[DFT-r2SCAN] NpInK2O6 in Fm-3m: mean Bader charge (K) = 0.86 e, mean Bader charge (In) = 2.02 e, mean Bader charge (Np) = 2.92 e, mean Bader charge (O) = -1.11 e
[DFT-r2SCAN] Ni9Fe2Mn in P4/mmm: mean Bader charge (Mn) = 0.68 e, mean Bader charge (Fe) = 0.52 e, mean Bader charge (Ni) = -0.19 e
[r2SCAN+rVV10] Fr2Tl3Cl5 in C2/m: mean Bader charge (Fr) = 0.87 e, mean Bader charge (Tl) = 0.71 e, mean Bader charge (Cl) = -0.77 e
[DFT-r2SCAN] ZnCd3O4 in Pmn2_1: mean Bader charge (Cd) = 1.21 e, mean Bader charge (Zn) = 1.28 e, mean Bader charge (O) = -1.23 e
[r2SCAN+rVV10] ScBiSe in P4/nmm: mean Bader charge (Bi) = -0.15 e, mean Bader charge (Sc) = 1.61 e, mean Bader charge (Se) = -1.46 e
[DFT-r2SCAN] Y5PtIn2 in Pbam: mean Bader charge (Y) = 1.47 e, mean Bader charge (Pt) = -2.89 e, mean Bader charge (In) = -2.24 e
[DFT-r2SCAN] Cu5Pd6Ti in Cmmm: mean Bader charge (Ti) = 1.60 e, mean Bader charge (Pd) = -0.42 e, mean Bader charge (Cu) = 0.18 e
[DFT-r2SCAN] Pd5Au6 in Cmmm: mean Bader charge (Pd) = 0.11 e, mean Bader charge (Au) = -0.09 e
[DFT-r2SCAN] ZnPt5V4 in P4/mmm: mean Bader charge (V) = 1.14 e, mean Bader charge (Pt) = -1.02 e, mean Bader charge (Zn) = 0.55 e
[DFT-r2SCAN] Pt4Hf3 in R-3: mean Bader charge (Hf) = 1.91 e, mean Bader charge (Pt) = -1.43 e
[r2SCAN+U] CuAtO4H in Pnma: mean Bader charge (Cu) = 1.27 e, mean Bader charge (At) = 2.74 e, mean Bader charge (O) = -1.16 e, mean Bader charge (H) = 0.64 e
[DFT-r2SCAN] In8La in I4/mmm: mean Bader charge (La) = 1.33 e, mean Bader charge (In) = -0.17 e